Simulation summary

compound & case & functional & remark & reaction energy of the ligand's uptake [eV] \\
\hline
clean (010) facet of β-Ga$_{2}$O$_{3}$ & reaction GaCl3* + TMEDA(g) → GaCl3(TMEDA)* (TMEDA = tetramethylethylenediamine) at a top Ga atom (originally bonded to 3 O), lateral cell area of 1.37 nm² & ωB97M-V//r2SCAN+rVV10 & not checked against measurements; a state may be metastable; the surface is metastable, as it has a lower form & -1.73 \\
(111) CdF$_{2}$ surface & reaction Cd* + F* + HBr(g) → CdBr* + HF(g) at a top Cd atom (originally bonded to 7 F), lateral cell area of 1.50 nm² & r2SCAN+rVV10 & not checked against measurements & -1.03 \\
(01-12) surface of α-AlF$_{3}$ at its hexacoordinate site & reaction Al(CO)* + CO(g) → Al(CO)2* at a top Al atom (originally bonded to 6 F), lateral cell area of 1.92 nm² & rev-vdW-DF2//r2SCAN+rVV10 & not checked against measurements; a state may be metastable & 1.76 \\
SrF2(111) & reaction Sr(NMe2)* + F* + HNMe2(g) → Sr(NMe2)2* + HF(g) at a top Sr atom (originally bonded to 7 F), 1.29 nm² cell & rev-vdW-DF2//r2SCAN+rVV10 & not checked against measurements & 2.18 \\
beta-ZrF$_{4}$ (-111) & reaction ZrH* + F* + H2(g) → ZrH2* + HF(g) at a top Zr atom (originally bonded to 6 F), lateral cell area of 1.80 nm² & ωB97M-V//r2SCAN+rVV10 & not checked against measurements & 2.14 \\
bare NiO(100) & reaction NiCl2(PMe3)* + PMe3(g) → NiCl2(PMe3)2* at a top Ni atom (originally bonded to 5 O), 1.38 nm² cell & RPBE//r2SCAN+rVV10 & not checked against measurements & 0.02 \\
β-ZrF$_{4}$(100) bearing one additional ZrF$_{4}$ unit & reaction Zr* + F* + CH3COOH(g) → Zr(CH3COO)* + HF(g) at the added Zr atom (originally bonded to 6 F), lateral cell area of 1.54 nm² & r2SCAN+rVV10 & not checked against measurements & -0.61 \\
clean Y$_{2}$O$_{3}$(111) slab with the bixbyite structure & reaction YCl3(NH3)* + NH3(g) → YCl3(NH3)2* at a top Y atom (originally bonded to 5 O), lateral cell area of 1.94 nm² & ωB97M-V//r2SCAN+rVV10 & not checked against measurements; a state may be metastable & -0.45 \\
(10-10) LaCl$_{3}$ surface & reaction La(N2H4)* + N2H4(g) → La(N2H4)2* at a top La atom (originally bonded to 8 Cl), lateral cell area of 1.96 nm² & ωB97M-V//r2SCAN+rVV10 & not checked against measurements; a state may be metastable & -0.81 \\
F-terminated m-HfO$_{2}$(-111) (18.3 F nm⁻²) & reaction Hf* + F* + CF3COOH(g) → Hf(CF3COO)* + HF(g) at a top Hf atom (originally bonded to 6 F; already out on the surface, 6.3 Å from its lattice site), with surface reconstruction, 1.31 nm² surface cell & rev-vdW-DF2//r2SCAN+rVV10 & not checked against measurements; the surface has many rebuilt forms, and lower ones may exist; the surface is metastable, as it has a lower form & -0.13 \\
(110) NiF$_{2}$ surface & reaction Ni* + pyridine(g) → Ni(py)* (py = pyridine) at a top Ni atom (originally bonded to 5 F), lateral cell area of 1.20 nm² & r2SCAN+rVV10 & not checked against measurements & -2.01 \\
SnF4(001) & reaction Sn(C2H5)* + F* + C2H6(g) → Sn(C2H5)2* + HF(g) at a top Sn atom (originally bonded to 6 F), 1.65 nm² cell & HSE06-D3(BJ)//r2SCAN+rVV10 & not checked against measurements; a state may be metastable & 1.78 \\